DFT results

compound & case & theory & remark & BE(C 1s) relative to E$_{vac}$ of the surface prior to adsorption (single-line experimental calibration) [eV] \\
\hline
a-SiO$_2$ with CH$_3$ bonded to surface Si at 4.1 groups/nm² & C atom (in C11H20O2; bonded to H and 2 C) of reacted 2,2,6,6-tetramethyl-3,5-heptanedione (enol) (turned into C12H23O2 (with CH3 from the slab, on Si)), adsorbed at a surface density of 0.34 × 10¹⁴ per cm² & PBEsol ΔSCF on r2SCAN+rVV10 geometries & its lab check passed, but had no case like this; one small patch, and a learned potential made the glass; other products may be lower & 288.54 \\